compound & space group & case & theory & remark & result \\
\hline
aqueous etch step in which water, assisted by NH$_3$, cleaves the Si-Si bond of the Si cluster model SiH(SiH$_3$)$_2$-SiH$_3$ & - & 3 further explicit waters, etchant at 1 mol/L, associative path & r2SCAN-D4/SMD//B3LYP-D4 & this method missed its lab check; the change with temperature is unreliable & log10 of the Eyring rate per bond in s⁻¹ (80 °C, 1 mol/L of etchant) -3.3 \\
diffusion of the Al self-interstitial along the coincidence interface of Al3Sc(111) with O-terminated α-quartz SiO2(0001) & - & matched at 3:4 surface cells, rotated by 30°, SiO2 strained by 1.7% and 1.7% & GGA-PBEsol & the same calculation in r2SCAN missed its lab check; an idealized interface; a lower structure may exist & segregation energy from the same defect in bulk Al3Sc (negative if bound) -2.86 eV \\
clean TiN(100) & - & reaction RuCp2 → C10H9Ru* + H* (by C-H scission, on the surface's metal atoms; RuCp2 = bis(cyclopentadienyl)ruthenium), 1.16 nm² cell & r2SCAN+rVV10 & - & C-H distance at the transition state (a bond that the reaction breaks) 1.94 Å; lower bound on the transition state's imaginary frequency 140 cm-1; zero-point correction to the transition-state energy (relative to the separated reactants) -0.18 eV \\
pre-reactive complex for the protonolysis reaction WOF$_4$ + HCOOH → WO(HCOO)F$_3$ + HF in the gas phase & - & singlet & ωB97X-D3(BJ) & - & H-F distance (bond that the reaction forms) 1.72 Å; H-F Mayer bond order (bond that the reaction forms) 0.07 \\
fluorinated monoclinic HfO2(001), with 7.6 bridging F per nm² & - & recoil ejection of O from the surface, kick along the outward normal to the O atom, which has 2 O-Hf bonds to the surface and lies 0.21 Å below the highest atom, 1.06 nm² cell at 0 K & r2SCAN molecular dynamics & not checked against measurements & threshold recoil energy 10.4 eV; ratio of the threshold recoil energy to the frozen-atom removal energy 1.06 \\
fluorinated m-ZrO$_2$(-111) with 18.0 F/nm² & - & reaction Zr* + 4 F* + HBr(g) → Zr vacancy + ZrF3Br(g) + HF(g) at a top Zr atom (originally bonded to already come out onto the surface, 6.4 Å from its site, and has 6 F), in a rebuilt form of the surface, 1.33 nm² cell & r2SCAN+rVV10 & this method missed its lab check on which materials etch; the surface has many rebuilt forms, and lower ones may exist; the surface is metastable, as it has a lower form & overall reaction energy per atom removed 2.71 eV \\
gas-phase reaction Al(acac)Cl2 → AlCl2 + acac & - & acac: acetylacetonate & a collision-limit estimate on CCSD(T)//PBE0-D3(BJ) with Lindemann falloff & not checked against measurements & log10 of an upper bound on the rate constant in s⁻¹ (300 °C, in 100 Pa of N2) -32.3 \\
a-In–Ga–Zn–O with cation ratio In:Ga:Zn = 2:3:1 & - & O atom (bonded to 2 In and 2 Zn; 3.80 Å from the defect) at an O vacancy (charge +2; the missing O was bonded to 2 In, 1 Ga and 1 Zn; nearest metals Ga at 1.7 Å, Zn at 2.1 Å, In at 2.4 Å, In at 2.5 Å and In at 3.5 Å) & r²SCAN & not checked against measurements; a learned potential made the glass; includes a lasting rearrangement of the glass; without the cell's charged background, about 0.2 eV higher per unit of positive charge; with the core hole its sign may differ & initial-state O 1s binding-energy shift (relative to its element's mean in the defect-free film) 0.32 eV; initial-state O 1s binding-energy shift (relative to the same atom without the defect) -0.01 eV \\
the reaction SiHN(CH3)2* → SiN(CH3)2* + H* on Si-terminated ZrSi2(021) (axes c < a < b) & - & - & harmonic transition-state theory on RPBE//rev-vdW-DF2 & - & log10 of the forward rate constant in s⁻¹ (200 °C) 11.5; log10 of the forward rate constant in s⁻¹ (300 °C) 11.9; log10 of the forward rate constant in s⁻¹ (400 °C) 12.2; log10 of the backward rate constant in s⁻¹ (300 °C, per site at unit coverages) 5.4 \\
aqueous oxidation of the Si-Si bond of Si(OSiH3)(SiH3)(OH)-SiH3 (a cluster model of silicon with oxygen) by peracetic acid & - & 3 further explicit waters, etchant at 1 mol/L, multistep oxidation & r2SCAN-D4/SMD//B3LYP-D4 & this method missed its lab check; the change with temperature is unreliable & log10 of the Eyring rate per bond in s⁻¹ (80 °C, 1 mol/L of etchant) 3.3 \\
an isolated pair of neutral Os and Pb atoms & - & lowest electronic state found, positive if the Pb end is positive & scalar-relativistic r2SCAN & - & dipole moment (1 Å apart) 0.44 D; dipole moment (1.1 Å apart) -0.44 D; dipole moment (1.2 Å apart) -0.57 D; dipole moment (1.3 Å apart) -0.24 D; dipole moment (1.4 Å apart) 0.28 D; dipole moment (1.5 Å apart) 0.90 D \\
CH$_3$CH$_2$CH$_2$_ads → CH$_3$CHCH$_2$_ads + H_ads on silicon-terminated tetragonal MoSi$_2$(112) & - & - & r2SCAN+rVV10//rev-vdW-DF2 & not checked against measurements & reaction energy (each species adsorbed separately) 0.20 eV \\
the second intermediate in the aqueous cleavage of the Si-O bond of Si(OH)2(O⁻)-OSiH3 (a cluster model of SiO2 in an alkali) by HF with H3O⁺ & - & 3 further explicit waters, etchant at 1 mol/L, its parts already together, associative path; at this point: adduct & ωB97M-V/SMD//B3LYP-D4 & - & Si-O Wiberg bond order (bond to the leaving group) 0.39; intrinsic atomic orbital charge on the central Si 1.93 e; intrinsic atomic orbital charge on the leaving O -0.87 e; Si-F Wiberg bond order (new bond) 0.52 \\
4H-silicon carbide & P6$_3$mc & Al interstitial ($\mathrm{Al_{i}}$), in the lowest form on its migration path & HSE & a rival form or path lies close; not checked against measurements & relaxation volume (charge +1, Fermi level at the valence band top) 14.0 Å³; relaxation volume (charge +1, Fermi level at the conduction band bottom) 14.4 Å³ \\
beta-silicon nitride & P6$_3$/m & Sc-for-Si substitution ($\mathrm{Sc_{Si}}$), charge -1 & r²SCAN & - & Bader charge of N (one atom 3.4 Å from the defect's centre) -2.31 e \\
α-cristobalite SiO2(101) with 4.9 Cl per nm² & - & reaction Mo(CO)6 → Mo(CO)5* + CO, 1.63 nm² cell, gas at 10 Pa & transition-state theory on optB88-vdW//r2SCAN+rVV10 & r2SCAN+rVV10 missed its lab check on sticking probabilities & log10 of the net rate per site in s⁻¹, ignoring competing reactions (150 °C) -9.9; log10 of the net rate per site in s⁻¹, ignoring competing reactions (250 °C) -7.8; log10 of the net rate per site in s⁻¹, ignoring competing reactions (350 °C) -6.4; log10 of the net rate per site in s⁻¹, ignoring competing reactions (450 °C) -5.3 \\